At the r2SCAN+rVV10 on rev-vdW-DF2 geometries level, an ordered monolayer of the thiol C6HF5S (R-SH → RS* + ½ H2, R = pentafluorophenyl) on clean (110) facet of RuAl (molecular coverage 3.19 nm⁻², 2 per periodic cell) (remark: this kind of calculation missed its lab check; r2SCAN+rVV10's magnetism here may be an artefact; such changes were mostly too negative) shows a change in work function on coating of 0.21 eV.
At the r2SCAN+rVV10//rev-vdW-DF2 level, the Cl adatom on N(CH$_3$)$_2$-precovered, Si-terminated NiSi$_2$(111) (3.5 N(CH$_3$)$_2$ per nm²) (1.15 nm² of surface per periodic cell) (remark: the same calculation in rev-vdW-DF2 missed its lab check on clean surfaces) shows an adsorption energy (negative if bound) of -3.46 eV and a change in adsorption energy from the clean surface (positive if weaker) of 0.21 eV.
According to DFT (r2SCAN), Y on the Ti site in anatase (TiO$_2$) has a distance from the Y atom to its nearest neighbour, O (charge +2) of 2.09 Å, a displacement of the Y atom from the lattice site (charge +2) of 0.12 Å, a distance from the Y atom to its nearest neighbour, O (charge +1) of 2.13 Å and a displacement of the Y atom from the lattice site (charge +1) of 0.13 Å.
At the PBEsol on r2SCAN geometries level, chromium on an iridium site at a coherent twin boundary (CTB) on (111) in Ir (Fm-3m) (remark: not checked against measurements; this method finds another magnetic state) shows a segregation energy (on the site near the fault that is lowest in r2SCAN, but not in this method, negative if bound) of -0.092 eV.
According to hybrid DFT (HSE06), a pair made of Cl on the O site and Ta on the Zr site in monoclinic ZrO$_2$ (charge +1, spin 1/2, on the O site with 3 Zr at a mean 2.09 Å, about C1 symmetry, nucleus: Zr with 7 O at 2.04 to 2.25 Å, 3.34 Å from the atom with the most spin) (remark: hardly checked against measurements for such a metal; the isotropic part is numerically unsure by about 3 MHz; the isotropic part lacks core polarization) has a principal ⁹¹Zr hyperfine value (smallest in size) of -12.5 MHz, a principal ⁹¹Zr hyperfine value (middle in size) of -14.0 MHz and a principal ⁹¹Zr hyperfine value (largest in size) of -14.3 MHz.
At the RPBE//rev-vdW-DF2 level, HiPr-amd adsorbed on Al-terminated NiAl(100) (HiPr-amd: N,N'-diisopropylacetamidine) (remark: the same calculation in rev-vdW-DF2 missed its lab check) shows an adsorption energy (negative if bound) of -0.77 eV and a formation energy (against CH4(g), NH3(g) and H2(g)) of 7.48 eV.
According to HSE06 on r2SCAN geometries, In_Cd-doped wurtzite CdS (P63mc, 2.78% of Cd sites, 5.5×10²⁰ cm⁻³) (periodic dopant array, charge state q = 0, cell fixed to the undoped r2SCAN+rVV10 lattice, no SOC) (remark: not checked against measurements) has a Fermi level above the conduction band edge of 0.934 eV.
According to optB88-vdW//rev-vdW-DF2, the reaction HCOOH* → CHOH* + O* on Ru(0001) precovered with 1.3 hfac per nm² (1.59 nm² cell, hfac: hexafluoroacetylacetonate) (remark: the same calculation in rev-vdW-DF2 missed its lab check on clean surfaces' barriers; the clean surface's cell may differ in width) has an energy of the transition state less that on the clean surface, both relative to the gas of -0.03 eV.
At the harmonic transition-state theory on optB88-vdW//rev-vdW-DF2 level, the reaction Ti(N(CH3)2)2Cl2* → Ti(N(CH3)2)2Cl* + Cl* on Al-terminated Al3Ti(110) precovered with 8.6 C per nm² (1.4 nm² cell) (remark: the same calculation in rev-vdW-DF2 missed its lab check on clean surfaces' barriers; the layer has a lower arrangement that the search missed; the barrier may be too high, as the path starts above the reactants' lowest state; the surface itself rearranges; counts from the reactant's rearranged layer; may include a further rebuilding of the surface; the barrier may be too low, as DFT didn't follow the whole path) shows a log10 of the reaction probability per collision from the gas (300 °C, if the layer doesn't block it) of 0.0.
At the rev-vdW-DF2 level, substitutional Sc on one Al site 4.7 Å below the Al-terminated θ-CuAl$_2$(001) surface shows a height of Sc above the clean surface's top atoms of -4.68 Å, a displacement of Sc from the lattice site of 0.40 Å, a distance from Sc to the nearest Cu of 2.74 Å, a distance from Sc to the nearest Al of 2.90 Å, a Bader charge of Sc of 1.28 e and a largest displacement of a host atom of 0.59 Å.
At the HSE06 on r2SCAN+rVV10 geometries level, wurtzite-type GaN with zinc substituted on 16.7% and hafnium on 16.7% of the cation sites ((0001)-oriented film at -2% epitaxial strain, biaxial, one Ga$_{32}$Zn$_8$Hf$_8$N$_{48}$ special quasirandom structure, uniform switching through the hexagonal layered (h-BN-type) phase) shows a computed band gap (at the transition state) of 2.49 eV.
At the rev-vdW-DF2 level, the band of the O-H stretch of OH bonded to three La (the lower in wavenumber of 2 such; one mode per cell) at the reacting site before the step O-H* + O-HfCl3* → (O)2HfCl2* + HCl (earlier: HfCl4 binds at O-H and loses Cl as HCl) on hydroxylated hexagonal La$_2$O$_3$(0001) with 10.0 × 10¹⁴ OH per cm² (cell covering 1.2 square nanometres) (remark: such values missed their lab check in r2SCAN+rVV10; one of several forms of this termination) shows a harmonic wavenumber of 3638 cm-1.
At the hybrid DFT (HSE06) level, an In vacancy near the interface of pseudomorphic In$_{0.5}$Ga$_{0.5}$As on InP(001) (3.7 Å deep in InP, measured from interface 1, 4-fold coordinated by P) (remark: one site in one model; a metastable level; this method missed its lab check) shows a vertical level above valence band of In0.5Ga0.5As (charge -2 to -3) of 0.87 eV, a relaxation energy after the vertical transition (charge -2 to -3) of 0.38 eV, a vertical level above valence band of In0.5Ga0.5As (charge -3 to -2) of 0.29 eV, a relaxation energy after the vertical transition (charge -3 to -2) of 0.19 eV and a mass-weighted displacement ΔQ between the charge states (-2/-3) of 4.7 amu^½ Å.
At the HSE06-D3(BJ)//r2SCAN+rVV10 level, the reaction O-BCl(OH)* + H2O → O-B(OH)2* + HCl (co-reactant's ligand exchange; following O-H* + BCl3 → O-BCl2* + HCl and then O-BCl2* + H2O → O-BCl(OH)* + HCl; the grafted B is bonded to one O of the surface) on α-cristobalite SiO$_2$(101) slab with 4.9 single Si–OH groups per square nanometer of surface (calculated in a cell of 1.63 square nanometers) shows a computed gap of the thin slab with its surface states (before the step) of 7.50 eV, a highest occupied level of the slab (before the step, relative to vacuum) of -8.99 eV, a lowest unoccupied level of the slab (before the step, relative to vacuum) of -1.48 eV, a computed gap of the thin slab with its surface states (at the transition state) of 6.07 eV, a computed gap of the thin slab with its surface states (after the step, with any gaseous product gone) of 7.75 eV and a highest occupied level of the slab (after the step, with any gaseous product gone, relative to vacuum) of -9.02 eV.
At the hybrid DFT (HSE06) level, a pair made of Fe on the Ga site and S on the O site in monoclinic Ga$_2$O$_3$ (ground-state configuration in each charge state) (remark: the supercell may bias an open shell's anisotropy; not checked against measurements) shows a change in formation energy at a hydrostatic volume change of -1.5% (charge 0) of 215 meV, a change in formation energy at a hydrostatic volume change of +1.5% (charge 0) of -208 meV, a change in formation energy at -2% biaxial strain in the (001) plane (charge 0) of 267 meV, a change in formation energy at +2% biaxial strain in the (001) plane (charge 0) of -255 meV, a change in formation energy at -1% strain under uniaxial stress along [100] (charge 0) of 10 meV and a change in formation energy at +1% strain under uniaxial stress along [100] (charge 0) of -10 meV.
At the RPBE//r2SCAN+rVV10 level, the reaction Hf(acac)2* + F* + Sn(acac)2(g) → Hf(acac)3* + SnF(acac)(g) at a top Hf atom (originally bonded to 6 F) on (-111)-oriented HfF$_4$ surface (simulation cell with a 1.78 nm² cross-section parallel to the surface) (remark: not checked against measurements; a state may be metastable) shows a reaction energy of the ligand's uptake of 1.71 eV.
According to hybrid DFT (HSE06), a pair made of F on the O site and Mg on the Al site in theta-Al$_2$O$_3$ (charge +1, spin 1/2, on the O site with 3 Al at a mean 1.83 Å and the Al site with 6 O at a mean 1.93 Å, about C1 symmetry, nucleus: Mg with 5 O at 1.93 to 2.10 Å and 1 F at 2.13 Å, part of the defect, 2.1 Å from the atom with the most spin) (remark: HSE06, which gave the structure, may spread the hole too far; the isotropic part lacks core polarization) has an isotropic ²⁵Mg hyperfine coupling a of 2.07 MHz and an axial ²⁵Mg hyperfine coupling b (A∥ = a + 2b) of -0.27 MHz.
At the DFT (r2SCAN) level, an O atom (bonded to 2 In and 2 Ga; to 2 In and 1 Ga without the defect; 2.70 Å from the defect) at interstitial H (charge -1; as a hydroxyl; nearest metals Ga at 2.4 Å, Ga at 2.6 Å, In at 2.7 Å, Ga at 2.9 Å and In at 2.9 Å) in a-In-Ga-O (cation ratio In:Ga = 1:2) (remark: such values missed their lab check; a learned potential made the glass; metals trap two of the electrons, and in HSE06 such forms are almost never as stable as charge +1; includes a lasting rearrangement of the glass) shows a quadrupole coupling C_Q of ¹⁷O of -4.30 MHz and a field-gradient asymmetry η of 0.78.
According to r2SCAN on r2SCAN+rVV10 geometries, the reaction Si-Si + HCl → Si-Cl + H-Si of one molecule with one Si-Si bond in glassy SiO_x at x = 1.75 (Si$_{40}$O$_{70}$ structural model) (at one 2.35 Å bond selected for low transition-state energy, attacked Si coordinated by 3 O and 1 Si, leaving Si by 3 O and 1 Si, its other bonds at 102°, 103° and 132° to the breaking bond) (remark: not checked against measurements; the glass is a bond-switching model) has an energy of the molecule beside the bond before it reacts (relative to the free gas and the empty glass) of -0.08 eV.
At the hybrid DFT (HSE06) level, oxygen vacancy in amorphous In–Ti–O (In:Ti = 5:1) (site-averaged, Fermi level at the conduction band minimum (n-type limit), ½O$_2$ reference) (remark: a learned potential made the glass; not checked against measurements; single trapped electrons weren't searched, and may be lower in hybrids) shows a formation energy (charge +2) of 2.70 eV.
According to rev-vdW-DF2, a single Au adatom on Ge(100)-(2×1), with one H on each dimer atom (remark: the same calculation in r2SCAN+rVV10 missed its lab check on metal adatoms; the adatom is metastable, as it's lower once it enters or rearranges the surface) has an adsorption energy from the free atom (negative if bound) of -2.086 eV.
According to ωB97M-V/C-PCM//B3LYP-D4, the aqueous cleavage of the Hf-O bond of Hf(OH)3-OY(OH)2(H2O) (a cluster model of doped or mixed HfO2) by HF (3 further explicit waters, etchant at 1 mol/L, a path on which the metal first binds the new group) (remark: this method missed its lab check; includes the metal's uptake of water; the metal may hold too few waters; forms with a further bridge, which can be much lower, were left out) has a Gibbs energy of the second transition state relative to the separated reactants (Hf-O breaks and H transfer, 25 °C) of -145.6 kJ/mol.
According to r2SCAN + one-dimensional multiphonon theory with HSE06 coupling, Bi on the Y site in cubic Y$_2$O$_3$ (Ia-3) (Y site in a shell of 6 O, mean radius 2.28 Å, charge states +1 and 0 with net moments of 1 μB and 0 μB respectively) (remark: one charge is never the lowest (negative U); the host also self-traps holes; from an extrapolated curve; such values missed their lab check badly, and real capture can be far faster) has a direct multiphonon capture cross-section at 300 K (hole capture at charge 0) of 1e-15 cm².
At the DFT (r2SCAN) level, an O atom (bonded to 2 Ga and 1 Zn; 3.50 Å from the defect) at an O vacancy (charge +2; the missing O was bonded to 2 Ga and 1 Zn; nearest metals Ga at 1.9 Å, Ga at 2.0 Å, Zn at 2.0 Å, Zn at 3.2 Å and Ga at 3.3 Å) in a-Ga-Zn-O (cation ratio Ga:Zn = 2:1) (remark: not checked against measurements; a learned potential made the glass; includes a lasting rearrangement of the glass; without the cell's charged background, about 0.2 eV higher per unit of positive charge; with the core hole its sign may differ) shows an initial-state O 1s binding-energy shift (relative to its element's mean in the defect-free film) of 0.15 eV and an initial-state O 1s binding-energy shift (relative to the same atom without the defect) of -0.09 eV.
According to hybrid DFT (HSE06), an O vacancy near the interface of ZrO$_2$ on SiO$_2$ on Si(001) (a-ZrO$_2$ region, 2.8 Å from interface 3 (second interface of SiO$_2$ with ZrO$_2$), 4-fold coordinated to Zr) (remark: one site in one model; one charge is only metastable; the glass itself may hold the carrier; the defect moves or rebonds away from this site; a lower structure may be missing; this method missed its lab check; includes rebonding) has a mass-weighted displacement ΔQ between the charge states (+2/+1) of 14.1 amu^½ Å.
At the B3LYP-D4/C-PCM with no outer waters level, the [Mn(HNO$_3$)(OH)(H$_2$O)$_4$]2+ cation in aqueous media (octahedral, quintet, ligand bound by 1 O, protonated at O; ligand, in any protonation state: nitrate) shows a bond length from Mn to the ligand's O of 2.327 Å, a bond length from Mn to hydroxide of 1.822 Å, a shortest bond length from Mn to water of 1.982 Å and a longest bond length from Mn to water of 2.137 Å.
At the RPBE//rev-vdW-DF2 level, HCOO coadsorbed with acac on Rh(111) (acac preadsorbed at 1.9 nm⁻²) (1.57 nm² cell, acac: acetylacetonate) (remark: the same calculation in rev-vdW-DF2 missed its lab check on clean surfaces; the clean surface's cell may differ in width) shows a change in adsorption energy from the clean surface (positive if weaker) of 0.26 eV.
At the r2SCAN-D4//ωB97X-D3(BJ) level, the gas-phase dissociative electron attachment e⁻ + MgCpPh → MgCp + Ph⁻ (remark: not checked against measurements) shows a thermochemical threshold energy at 0 K of 1.99 eV.
At the DFT-PBEsol level, an individual germanium adatom on the surface of monolayer 1T-PtS$_2$ (remark: the same calculation in r2SCAN+rVV10 missed its lab check on barriers) shows a hopping diffusion barrier in the easiest direction of 0.164 eV.
At the HSE06 on r2SCAN geometries level, an O atom (bonded to 2 In and 1 Ga; 2.86 Å from the defect) at an O vacancy (charge +2; the missing O was bonded to 3 In and 1 Zn; nearest metals Zn at 2.1 Å, In at 2.3 Å, In at 2.4 Å, In at 2.6 Å and Ga at 3.8 Å) in amorphous multicomponent oxide with In, Ga and Zn cations in a mole ratio of 3:1:1 (remark: such values missed their lab check; a learned potential made the glass) shows a quadrupole coupling C_Q of ¹⁷O of 6.72 MHz.
According to DFT-PBEsol, randomly distributed substitutional Ar on Al sites in Al (Fm-3m) (2.9 for every 100 atomic sites of the perfect crystal) (remark: many defects may have changed form on relaxing) has a density of states at the Fermi level of 0.42 states/(eV atom).
According to DFT (r2SCAN), Cu_Al substitutional defect at a 30° Shockley partial with Sb core in AlSb (F-43m) (Burgers vector 1/6⟨112⟩, line along ⟨110⟩, glide plane (111), core structure: glide set, with its core atoms paired along the line, one defect per 17.5 Å of line) (remark: not checked against measurements) has a transition level above the bulk valence band (+1/0, in the bulk) of 0.01 eV, a transition level above the bulk valence band (0/-1, in the bulk) of 0.18 eV and a transition level above the bulk valence band (-1/-2, in the bulk) of 0.51 eV.